First-principles data

compound  space group  system  theory  remark  result
Nb3Ru4Ga  R-3m  -  BLYP  -  electronic DOS in a window of about ±0.4 eV centered on the Fermi energy 0.909 states/eV per atom
Sc2Fe3Cu  #194  (10-10) surface, t_film = 4.2 Å  r2SCAN meta-GGA  -  magnetization M 1.1 μ_B/atom
GeSiC  #164  neutral antisite Si on the C sublattice, 24-atom supercell  MN12-L  -  electronic DOS in a window of about ±0.4 eV centered on the Fermi energy 0.082 states/eV per atom
Fe2P2O7  #12  -  PBEsol+SOC  -  magnetization M 0.7 μ_B/atom
Ga2SSe2  #44  neutral Se-site vacancy, 45-atom supercell  DSH  -  computed widest DOS gap near the Fermi level E_F 2.902 eV; computed energy gap between occupied and unoccupied states 2.902 eV
Zr4GaPN2  #187  -  BEEF-vdW  doubtful: it includes the strain energy of another functional's geometry  enthalpy of formation -1.3 eV atom⁻¹
Zr2NiCu  #11  (0 1 0) surface, t_film = 8.3 Å  mBEEF  doubtful: it includes the strain energy of another functional's geometry  surface energy per unit area 1.8 J/m^2
BaCd2  #74  -  MS0  -  electronic DOS in a window of about ±0.2 eV centered on the Fermi energy 0.705 states/eV per atom
GaAl2Sb3  #9  (0 1 0) surface, t_film = 6.5 Å  PET-OMat-S (machine-learned potential)  -  surface energy per unit area 0.5 J/m^2
IrPd3Ni4Si8  #8  neutral H at an interstitial site, supercell size: 32 atoms, reference: pure elements  r2SCAN meta-GGA  -  E_f 0.9 eV
Zr2Cu2Si2AsP  #99  Mn atom occupying a Cu lattice site, 1 out of 8  DFT (PBEsol)  -  electronic DOS in a window of about ±0.4 eV centered on the Fermi energy 0.259 states/eV per atom; spin polarization ratio near the Fermi energy -20.09 %; net spin magnetisation per cell 2.814 Bohr magnetons; largest local magnetic moment (spin contribution) 2.458 Bohr magnetons
Ge7SSe3Te3  #8  Al atom occupying a Ge lattice site (site 2 of 7), 1 out of 28  r²SCAN+SOC  doubtful: it includes the strain energy of another functional's geometry  ΔE_sub -0.2 eV
cubic perovskite BaMoO3  -  Ge atom occupying a Mo lattice site, 25% Ge substitution  r2SCAN meta-GGA  -  electronic DOS in a window of about ±0.4 eV centered on the Fermi energy 0.327 states/eV per atom
Bi5SbTe4S5  Cm  -  MACE-MPA-0+D3(BJ) (machine-learned potential)  -  Hill shear modulus 15.15 GPa; VRH-averaged elastic modulus E 39.64 GPa; max. Γ phonon freq. (computed cell) 247.1 cm⁻¹; excess enthalpy over a mechanical mixture of Cm Bi5SbTe9 and Cm Bi5SbS9 24.51 meV/atom; ν_H 0.308; polycrystalline P-wave velocity 2.807 km s⁻¹
α-TeVO4  -  (0 0 1) surface, t_film = 18.1 Å  DFT (PBEsol)  -  electron affinity 4.8 eV
alpha-Ta2C  P-3m1  -  N12  -  electronic DOS in a window of about ±0.4 eV centered on the Fermi energy 0.291 states/eV per atom